Calculated properties

compound & space group & functional & Nb atomic magnetic moment μ(Nb) [μB] \\
\hline
niobium nickel boride (NbNi$_4$B$_2$) & Cmmm, no. 65 & r²SCAN & 0.04 \\